a 3-atom Ag cluster on TiN(111), with a full layer of O in the places of the next N, lowest flat-lying form
functional: r²SCAN+rVV10
remark: an idealized termination
d_min(Ag-Ag) in the cluster: 2.68 Å
nearest-neighbour distance to surface O: 2.53 Å
cluster charge by Bader (QTAIM) partitioning: 0.87 e
cluster-projected net spin moment, Hirshfeld scheme: 0.0 Bohr magnetons
adhesion energy relative to the free cluster frozen in its supported geometry (positive = bound): 2.53 eV

the gas-phase ion-pair formation e⁻ + SO3 → SO2⁺ + O⁻ + e⁻
functional: r²SCAN-D4//ωB97X-D3(BJ)
remark: not checked against measurements
E_th (thermochemical, 0 K): 14.25 eV

clean Cu(111), reaction C6H9* + H2O → hexyne + OH* at a full inhibitor layer of 3-hexyne (bound by hexyne → C6H9* + ½ H2; 2.7 per nm²), in-plane cell area 1.48 nm²
functional: optB88-vdW//r²SCAN+rVV10
remark: r2SCAN+rVV10 missed its lab check on layers' densities and losses
reaction energy with the products still adsorbed, referenced to the separated reactants: -0.84 eV
E(separated products) − E(separated reactants): 0.51 eV
desorption energy E_des of the gas-phase product: 1.35 eV

a-InGaZnO (In:Ga:Zn = 2:2:1), In atom (bonded to 6 O at 2.12 to 2.63 Å), non-defective cell, melt-quench realization 6
functional: LAK on r²SCAN geometries
remark: such values missed their lab check, which had only other elements; a learned potential made the glass; the sign means little, as η is near 1
nuclear quadrupole interaction constant C_Q(¹¹⁵In): 202 MHz

Al3Sc [Pm-3m], free-standing 0.72 nm thick (110) film, 5 atomic layers, both faces Al-terminated, with 4.2 O atoms/nm² adsorbed in an ordered layer on the top face, 300 K, current along [1-10]
functional: RPBE on rescaled r²SCAN geometries
remark: not checked against measurements
ballistic conductance divided by width (G_b/W): 2.68 G₀/nm
area-specific ballistic conductance G_bal/A: 0.284 ×10¹⁵ S/m²
specific ballistic conductance (G/A) divided by its bulk value: 0.505
ratio of electrical conductivity to that of the bulk for a common constant relaxation time: 0.222
fraction of the adsorbate-free film's ballistic conductance along the same lattice direction: 0.432

splitting of CH3CH* into co-products CH3* and CH* on the (321) face of molybdenum
functional: optB88-vdW//rev-vdW-DF2
remark: not checked against measurements
reaction energy E_rxn, non-interacting separate adsorbates: -0.85 eV

the aqueous cleavage of the Si-O bond of Si(OH)3-OB(OH)3⁻ (a cluster model of borosilicate glass) by water, 3 further explicit waters, in pure water, associative path
functional: PBE0-D3(BJ)/SMD//B3LYP-D4
remark: this method missed its lab check
Gibbs free energy barrier at 25 °C (largest rise from the reactants or any preceding minimum): 102.2 kJ mol⁻¹
log10 of the pseudo-first-order Eyring rate constant per bond in s⁻¹ at 25 °C in pure water: -5.1

Cl in place of one Ta atom 0.8 Å below the Si-terminated TaSi2(10-12) surface, Cl relaxes off the site
functional: rev-vdW-DF2
remark: this method missed its lab check on pure metals; metastable, as the impurity lies over 1 eV lower away from the site
substitution energy of Cl for Ta (Cl referenced to gas-phase HCl minus ½ H2, Ta to solid Ta): 1.76 eV
energy of the impurity at this site relative to the same kind of site 4.2 Å deep (negative means more stable here): -3.54 eV

gaseous SnMe3Cl, name: chlorotrimethyltin
functional: PBE0-D3(BJ)//ωB97X-D3(BJ)
remark: not checked against measurements
ionization energy without geometry relaxation: 9.66 eV
AIE: 9.00 eV
EA_adiab: 0.16 eV
negative-ion vertical detachment energy: 1.87 eV

clean Ru(0001), Hf(NO3)4 adsorbed on a full inhibitor layer of aniline (bound by aniline → C6H6N* + ½ H2; 1.9 per nm²), in-plane cell area 1.57 nm²
functional: r²SCAN+rVV10
shortest distance from the molecule's O to the surface's Ru: 2.10 Å
shortest distance from the molecule's N to the surface's Ru: 2.15 Å
height of the precursor Hf atom above the topmost heavy atom of the undisturbed layer: 1.6 Å
total Bader charge of the adsorbed molecule: -1.71 e

β-Si3N4(0001) surface terminated with 6.0 OH nm⁻² and 6.0 NH nm⁻², reaction O-H* + Ru(tmm)(CO)3 → O-Ru(CO)3(tmm·H)* (Ru(tmm)(CO)3 = tricarbonyl(trimethylenemethane)ruthenium), 1.50 nm² supercell, gas pressure 10 Pa
functional: transition-state theory on HSE06-D3(BJ)//r²SCAN+rVV10
remark: r2SCAN+rVV10 missed its lab check on sticking probabilities; a lower path may exist; the product can fall back, so it assumes a further step that takes 1 s; the slab has a lower form
log10(net TOF / s⁻¹) at 150 °C, without competing reactions: -10.2
log10(net TOF / s⁻¹) at 250 °C, without competing reactions: -10.0
log10(net TOF / s⁻¹) at 350 °C, without competing reactions: -10.7
log10(net TOF / s⁻¹) at 450 °C, without competing reactions: -11.1

pyrrole adsorbed on α-cristobalite SiO2(101) with 4.9 single silanols per nm², not dissociated, surface concentration 0.61E14 cm-2
functional: RPBE-D3//r²SCAN+rVV10
remark: the same calculation in r2SCAN+rVV10 missed its lab check
adsorption energy (negative if bound): -0.70 eV